Simulation summary

We ran PBE on CoPdSi2 (P21) (-4.5% biaxial strain in the (001) plane) and found that its density of states within about 0.2 eV of the Fermi level is 0.398 states/eV per atom.
We ran PBEsol on rhombohedral AuInSTe (R3m) (at 4.5 GPa) (remark: doubtful: the average over energy may be far from the value at the Fermi level itself, and can even change the other way) and found that its density of states within about 0.2 eV of the Fermi level is 0.081 states/eV per atom.
When YNiO3 (R-3c) (on the lattice of LaNiO3) is calculated with PBEsol, the density of states within about 0.2 eV of the Fermi level is 0.343 states/eV per atom, the spin polarisation near the Fermi level is -26.12 % and the largest spin moment on one atom is 0.488 μB. In experiments on unstrained YNiO3 (monoclinic perovskite, P21/c), the ordered moment is 0.7 μB (for Ni, Ni4+ site of charge-disproportionated structure).
When rhombohedral Li2RhPtGa4 (R-3m) (-1% (0001) biaxial strain) is calculated with PBE, the density of states within about 0.2 eV of the Fermi level is 0.331 states/eV per atom, the energy relative to the unstrained cell is 2.046 meV/atom and the mean in-plane stress, positive in tension is -2.080 GPa.
We ran RPBE on orthorhombic Sn2SiGe3 (Imm2) (+1% (001) biaxial strain) and found that its density of states within about 0.2 eV of the Fermi level is 0.044 states/eV per atom.
We ran WC on Nb2N (P-3m1) and found that its density of states within about 0.2 eV of the Fermi level is 0.393 states/eV per atom and its mean Fermi velocity is 6.089 10⁵ m/s.
When trigonal Hf4Al2CN (P-3m1) ((0001) biaxial strain, ε∥ = -2.4%, ε⊥ = 0) is calculated with PW91, the density of states within about 0.2 eV of the Fermi level is 0.344 states/eV per atom.
When hexagonal Os (P6_3/mmc) is calculated with PBE+rVV10L, the density of states within about 0.2 eV of the Fermi level is 0.611 states/eV per atom, the mean Fermi velocity is 7.757 10⁵ m/s, the Drude plasma energy (mean over directions) is 8.383 eV, the Drude plasma energy (in the basal plane) is 7.895 eV, the Drude plasma energy (along c) is 9.282 eV and the resistivity times mean free path, ρλ (mean over directions) is 5.592 10⁻¹⁶ Ω m².
When rhombohedral AgNSe3 (R3c) is calculated with SCAN (remark: doubtful), the density of states within about 0.2 eV of the Fermi level is 0.371 states/eV per atom.
When trigonal SnSeTe (P3m1) is calculated with SCAN, the density of states within about 0.2 eV of the Fermi level is 0.470 states/eV per atom and the mean Fermi velocity is 7.110 10⁵ m/s.
We ran r2SCAN on full-Heusler Co2FeAl (lattice fixed to that of Co2FeSi) (remark: doubtful) and found that its density of states within about 0.2 eV of the Fermi level is 0.236 states/eV per atom and its spin polarisation near the Fermi level is 56.20 %.
When trigonal TaMoS3Se (P3m1) (+2% [1-100] uniaxial strain, lateral dimensions fixed) is calculated with LDA, the density of states within about 0.2 eV of the Fermi level is 0.434 states/eV per atom, the energy relative to the unstrained cell is 4.594 meV/atom and the uniaxial stress, positive in tension is 4.010 GPa.
When trigonal RuNi2Si6 (P-3m1) ((0001) biaxial strain, ε∥ = +2.4%, ε⊥ = 0) is calculated with PBEsol, the density of states within about 0.2 eV of the Fermi level is 0.280 states/eV per atom and the mean in-plane stress, positive in tension is 7.911 GPa.
When orthorhombic ordered Zr0.5Ti0.5Si (Pmn2_1) ((001) biaxial strain, ε∥ = +1%, ε⊥ = 0) is calculated with LDA, the density of states within about 0.2 eV of the Fermi level is 0.296 states/eV per atom.
We ran LDA on hexagonal ordered W0.5Mo0.5Co3 (P-6m2) ((0001) biaxial strain, ε∥ = +1%, ε⊥ = 0) and found that its density of states within about 0.2 eV of the Fermi level is 0.959 states/eV per atom, its spin polarisation near the Fermi level is -2.05 % and its largest spin moment on one atom is 0.197 μB.
We ran PBEsol on MnCu2Al Heusler alloy (Fm-3m) and found that its density of states within about 0.2 eV of the Fermi level is 0.340 states/eV per atom, its mean Fermi velocity is 7.345 10⁵ m/s, its spin polarisation near the Fermi level is -1.03 % and its largest spin moment on one atom is 3.320 μB. In experiments on MnCu2Al (Fm-3m), the ordered moment is 4 μB (Heusler, for Mn).
We ran revPBE+D3(BJ) on AuAg3 (P63/mmc) and found that its density of states within about 0.2 eV of the Fermi level is 0.295 states/eV per atom.
When CoPdNi2Ge4 (Pm) (-0.75% uniaxial strain along [100]) is calculated with optB86b-vdW, the density of states within about 0.2 eV of the Fermi level is 0.316 states/eV per atom.
We ran vdW-DF2 on monoclinic VPtS4 (C2/m) (lattice fixed to that of VPtSe4) and found that its density of states within about 0.2 eV of the Fermi level is 0.458 states/eV per atom, its spin polarisation near the Fermi level is 68.69 % and its largest spin moment on one atom is 1.311 μB.
We ran PW91 on cubic CuPdNiZn (F-43m) (remark: doubtful) and found that its density of states within about 0.2 eV of the Fermi level is 0.236 states/eV per atom.
When monoclinic PtCo3Ge2Si2 (Pm) is calculated with rev-vdW-DF2 (remark: doubtful: the average over energy may be far from the value at the Fermi level itself, and can even change the other way), the density of states within about 0.2 eV of the Fermi level is 0.473 states/eV per atom.
We ran PBE on monoclinic Au4InSn (C2) (+1.6% (001) biaxial strain) and found that its density of states within about 0.2 eV of the Fermi level is 0.329 states/eV per atom.
We ran LDA on dyscrasite (Ag3Sb) (Pmm2) (under uniaxial strain of +1% in the [001] direction) and found that its density of states within about 0.2 eV of the Fermi level is 0.292 states/eV per atom and its mean Fermi velocity is 9.200 10⁵ m/s.
We ran PBEsol on Ti2PtNiSi4 (Pm) (+1% biaxial strain in the (001) plane) and found that its density of states within about 0.2 eV of the Fermi level is 0.302 states/eV per atom.